Calculated properties

With DFT (r2SCAN), we obtain for orthorhombic Au<sub>3</sub>Ga<sub>4</sub>Si<sub>2</sub>Sr<sub>2</sub> (space group Cmmm, No. 65) a Si 3p orbital occupancy per atom of 3.3 and a silicon 3p band centre (filled states only, Fermi level at zero) of -3.05 eV.
Calculations on tetragonal AuNa<sub>2</sub>O<sub>2</sub> (space group I4/mmm, No. 139) with DFT (r2SCAN) yield a site-projected magnetic moment of Au of 0.23 μB and a site-projected magnetic moment of O of 0.33 μB.
Calculations on triclinic CsS<sub>3</sub>SnTl (space group P-1, No. 2) with r²SCAN+rVV10 yield a VB1–VB2 splitting of 0.28 eV.
With DFT (r2SCAN), we obtain for Th2SbON (space group I-4m2) an electron DOS effective mass of 0.86 mₑ, a conduction band effective density of states N<sub>c</sub> at room temperature of 2e+19 cm^-3, a CB1–CB2 separation of 0.09 eV, a hole effective mass m<sub>h</sub>* of 0.33 mₑ, a m*<sub>DOS</sub>,h of 2.4 mₑ and a valence band effective density of states N<sub>v</sub> at room temperature of 9.4e+19 cm^-3.
With r²SCAN+rVV10 shifted to the HSE06 gap, we obtain for orthorhombic Br<sub>2</sub>OPu (space group Immm, No. 71) a refractive index for 589 nm light polarised parallel to the a-axis of 2.42, a real part of the refractive index for E ∥ b at 589 nm of 2.15 and an index of refraction for c-polarized light (589 nm) of 1.97.
With DFT (r2SCAN), we obtain for tetragonal Cu<sub>2</sub>GaLaZn (space group I-4m2, No. 119) a bare plasma frequency ω<sub>pl</sub> of 4.77 eV, an RMS Fermi velocity of 4.48 ×10⁵ m/s, a ρλ of 11.1 ×10⁻¹⁶ Ω m², a minimum plasma frequency of 3.91 eV, a largest principal plasma frequency of 5.15 eV and a ρλ product along the best axis of 9.47 ×10⁻¹⁶ Ω m².
With DFT (r2SCAN), we obtain for tetragonal CrNi<sub>2</sub>Pt (space group P4/mmm, No. 123) a ħω_p (intraband, unscreened) of 5.03 eV, a minimum Drude plasma frequency over polarization directions of 4.95 eV, an energy of the lowest plasmon mode of 22.52 eV, a localized surface plasmon resonance quality factor −ε<sub>1</sub>/ε<sub>2</sub> at 633 nm of 0.12, a solar absorptance α<sub>s</sub> (opaque) of 33 % and a VLT (10 nm film) of 10 %.
With DFT (r2SCAN), we obtain for cubic MnV (space group Pm-3m, No. 221) a reflectivity (450 nm) of 49 %, a reflectivity (550 nm) of 47 %, a reflectivity (633 nm) of 47 % and a reflectivity (650 nm) of 47 %.
Calculations on Ba2CuZnO4 (space group P4/mmm) with r²SCAN+U yield a V/N of 17.5 Å^3/atom.
Calculations on orthorhombic AlBrS (space group Pca2<sub>1</sub>, No. 29) with r²SCAN+rVV10 shifted to the HSE06 gap yield a refractive index in the long-wavelength limit of 1.96, a high-frequency dielectric constant of 3.82, a refractive index n (λ = 589 nm) of 2.00, a zero-frequency electronic birefringence Δn(0) of 0.022, a Δn(589 nm) of 0.026 and an Abbe's number of 28.
With r²SCAN+U, we obtain for cubic Ce<sub>2</sub>O<sub>7</sub>U<sub>2</sub> (space group Fd-3m, No. 227) a V/N of 15.7 Å^3/atom.
Calculations on hexagonal ordered Hf<sub>0.5</sub>Zr<sub>0.5</sub>Ni<sub>2</sub>In (space group P-6m2, No. 187) with DFT (r2SCAN) yield a Hf 5d orbital occupancy per atom of 3.0, a hafnium 5d band centre (filled states only, Fermi level at zero) of -2.43 eV, a Zr 4d orbital occupancy per atom of 3.1, a zirconium 4d band centre (filled states only, Fermi level at zero) of -2.26 eV, a Ni 3d orbital occupancy per atom of 8.8 and a nickel 3d band centre (filled states only, Fermi level at zero) of -1.91 eV.